formula	space group	system	theory	nearest-neighbour W–O distance, charge state +2 [Å]	distance of the W atom from the lattice site, charge +2 [Å]	nearest-neighbour W–O distance, charge state +1 [Å]	distance of the W atom from the lattice site, charge +1 [Å]	nearest-neighbour W–O distance, charge state 0 [Å]	distance of the W atom from the lattice site, charge 0 [Å]
ZrSiO4	I41/amd	W on Si's site	r²SCAN	1.76	0.00	1.81	0.00	1.85	0.03